DFT results

Within r2SCAN meta-GGA, CuCoMnO4 (space group Imma) is found to have a formation energy of -1.49 eV/atom.
PbS (lead sulfide) (space group P6_3/mmc) was studied in r²SCAN+rVV10, where its formation energy equals -0.58 eV/atom. In experiments on PbS (Fm-3m), the formation enthalpy is -100.42 kJ/mol (298.15 K).
Ca3Lu2Hf3O12 (space group P1) was studied in r2SCAN meta-GGA, where its formation energy equals -3.67 eV/atom.
Within r2SCAN meta-GGA, HfMoO4(TeO3) (space group P3m1) (treated as non-magnetic) is found to have a formation energy of -2.26 eV/atom.
LiLuW2O8 (space group C2/c) was studied in HSE06 hybrid DFT, where its formation energy equals -2.55 eV/atom.
Mg2ZnP2 (space group P3m1) was studied in r²SCAN+rVV10, where its formation energy equals -0.64 eV/atom.
Within r²SCAN+U, Sr2MnReO6 (space group R-3) is found to have a formation energy of -2.58 eV/atom.
AlOF (space group Pmn21) was studied in r2SCAN meta-GGA, where its formation energy equals -3.47 eV/atom.
Within r2SCAN meta-GGA, Ba3SrNb2O9 (space group P-3m1) is found to have a formation energy of -3.18 eV/atom.
Within HSE06 hybrid DFT, NaBiF4 (sodium bismuth fluoride) (space group Pmmn) is found to have a formation energy of -2.54 eV/atom.
Zr2Mn3Sn (space group R-3m) was studied in DFT (PBE), where its formation energy equals -0.15 eV/atom.
Within r²SCAN+rVV10, TlInCl2 (space group P-1) is found to have a formation energy of -1.11 eV/atom.
Within r2SCAN meta-GGA, Zn3FeSe4 (space group P-4m2) is found to have a formation energy of -0.71 eV/atom.
Within DFT (PBE), Cr2B (space group I4/mcm) is found to have a formation energy of -0.38 eV/atom.
PtIBr (space group P-1) was studied in r²SCAN+rVV10, where its formation energy equals -0.17 eV/atom.
Within r2SCAN meta-GGA, K2NpO4 (space group I4/mmm) is found to have a formation energy of -2.72 eV/atom. Measurements on K2NpO4 (phase not stated) find a formation enthalpy of -1784.3 kJ/mol (298.15 K).
Within DFT (PBE), Rb3AuGe4 (space group Pmmn) is found to have a formation energy of -0.27 eV/atom.
Within r²SCAN+U, SrLaV2O6 (space group P1) is found to have a formation energy of -3.12 eV/atom.
cubic tin monophosphide was studied in r2SCAN meta-GGA, where its formation energy equals 0.00 eV/atom.
Cs2Au2Si (space group Fd-3m) was studied in DFT (PBE), where its formation energy equals -0.21 eV/atom.
Th5O8Se2 (space group I4/mmm) was studied in r2SCAN meta-GGA, where its formation energy equals -3.80 eV/atom.
Within HSEsol, KAg3Te2 (space group C2/m) is found to have a formation energy of -0.47 eV/atom.
Within vdW-DF3-opt2, thortveitite-type copper pyroarsenate is found to have a formation energy of -1.02 eV/atom.
Ba2BiO3I (space group P1) was studied in r²SCANh, where its formation energy equals -2.14 eV/atom.
Within r²SCAN+rVV10, Cs2Tl3Mg2F9 (space group I4/mmm) is found to have a formation energy of -2.90 eV/atom.
Within r²SCAN+rVV10, CsInCl2 (space group R-3m) is found to have a formation energy of -1.60 eV/atom.
Within r²SCAN+rVV10, Tl3TmTe6 (space group Cm) is found to have a formation energy of -0.54 eV/atom.
Within DFT (PBE), Ta3Co2Si3 (space group Cmcm) is found to have a formation energy of -0.66 eV/atom.
Within r2SCAN meta-GGA, VMo2B2 (space group P4/mbm) is found to have a formation energy of -0.62 eV/atom.
Within r2SCAN meta-GGA, K4As4O9 (space group Pm) is found to have a formation energy of -1.66 eV/atom.
Sc4Co2Cd2In3 (space group P2/m) was studied in r2SCAN meta-GGA, where its formation energy equals -0.36 eV/atom.
CuHf2N3 (space group Cmc2_1) was studied in HSE06 hybrid DFT, where its formation energy equals -1.08 eV/atom.